Simulation summary

Q: What does r2SCAN meta-GGA give for molybdenum iron phosphide (MoFeP2) (P63/mmc, no. 194)?
A: The wavelength (dip in reflectance) is 540 nm and the reflectance (dip in reflectance) is 43 %.

Task: estimate the r2SCAN meta-GGA result for FrO3RbSe (P-3m1, no. 164).
Answer: nearest neighbours (Se–O) 1.70 Å, nearest neighbours (Rb–O) 2.85 Å and nearest neighbours (Fr–O) 3.31 Å

Task: estimate the r2SCAN meta-GGA result for tantalum oxide (Ta3O8) (Pmma, no. 51).
Answer: log moment slope with log volume 0.41 and hydrostatic bulk modulus 193 GPa

Q: What does r2SCAN meta-GGA give for intermetallic HfIr4Sn6 (I-42m, no. 121)?
A: The plasma frequency is 2.85 eV, the rms Fermi velocity is 4.48 ×10⁵ m/s, the resistivity times mean free path is 28.2 ×10⁻¹⁶ Ω m², the lowest plasma frequency is 2.42 eV, the highest plasma frequency is 3.55 eV and the resistivity times mean free path along best axis is 19.5 ×10⁻¹⁶ Ω m².

Task: estimate the r2SCAN meta-GGA result for intermetallic Sc2AuGa2 (P4/mbm, no. 127).
Answer: mean Bader charge (Sc) 1.52 e, mean Bader charge (Au) -1.45 e and mean Bader charge (Ga) -0.79 e

Q: What does r2SCAN meta-GGA give for intermetallic Li4RhPdTl2 (P-4m2, no. 115)?
A: The resistivity times mean free path along worst axis is 13.6 ×10⁻¹⁶ Ω m².

Q: What does HSE06 hybrid DFT give for CoNbTe2 (Cmce)?
A: The calculated band gap is 0.00 eV.

Q: What does r2SCAN meta-GGA give for intermetallic NbNi9Al2 (P4/mmm, no. 123)?
A: The magnetisation is 0.064 T and the spin polarisation at Fermi level is -75 %.

Task: estimate the r2SCAN+rVV10 result for La6S5Se (C2/m, no. 12).
Answer: plasma frequency 4.69 eV, rms Fermi velocity 6.07 ×10⁵ m/s, resistivity times mean free path 14.5 ×10⁻¹⁶ Ω m², lowest plasma frequency 4.34 eV, highest plasma frequency 4.86 eV and resistivity times mean free path along best axis 13.6 ×10⁻¹⁶ Ω m²

Task: estimate the r2SCAN meta-GGA result for intermetallic V6Al2Sn (C2/m, no. 12) (remark: metallic, and in good metals electrons carry most of the heat).
Answer: bulk over shear modulus 1.63, longitudinal sound speed 5.86 km/s, transverse sound speed 3.40 km/s, mean sound speed 3.78 km/s, Debye temperature 457 K and minimum lattice thermal conductivity 1.2 W/(m K)

Q: What does r2SCAN meta-GGA give for La2Ir4ZnSb3 (P-4m2)?
A: The interband ε2 (3 eV) is 12 and the interband ε2 (5 eV) is 8.9.

Q: What does r2SCAN meta-GGA give for Hf3N4 (Fd-3m)?
A: The field gradient Vzz (N) is -0.094 ×10²¹ V/m², the field gradient's asymmetry (N) is 0.00, the quadrupole coupling size (N) is 0.047 MHz and the highest NQR line (N) is 0.035 MHz.

Q: What does r2SCAN+rVV10 give for Br2CdFK (P21/m, no. 11)?
A: The field gradient Vzz (K) is 1.56 ×10²¹ V/m², the field gradient's asymmetry (K) is 0.50, the quadrupole coupling size (K) is 2.27 MHz, the highest NQR line (K) is 1.18 MHz, the field gradient Vzz (Cd) is -6.83 ×10²¹ V/m² and the field gradient's asymmetry (Cd) is 0.34.

Task: estimate the r2SCAN meta-GGA result for Sc3Ru2In (P4/mmm).
Answer: states at the Fermi level per eV per atom of its element (Sc 3d) 0.44, states at the Fermi level per eV per atom of its element (Ru 4d) 0.33, states at the Fermi level per eV per atom of its element (In 5s) 0.029 and states at the Fermi level per eV per atom of its element (In 5p) 0.31

Q: What does r2SCAN+rVV10 give for C18H12O6Si (P-1, no. 2)?
A: The electrons per atom (filled shells, H 1s) is 0.7, the band centre from the valence band top (filled shells, H 1s) is -5.10 eV, the electrons per atom (filled shells, Si 3p) is 1.9, the band centre from the valence band top (filled shells, Si 3p) is -3.03 eV, the electrons per atom (filled shells, C 2p) is 2.7 and the band centre from the valence band top (filled shells, C 2p) is -4.05 eV.

Task: estimate the r2SCAN meta-GGA result for intermetallic MnFe6Co5 (Cmmm, no. 65).
Answer: nearest neighbours (Fe–Co) 2.43 Å and nearest neighbours (Mn–Fe) 2.49 Å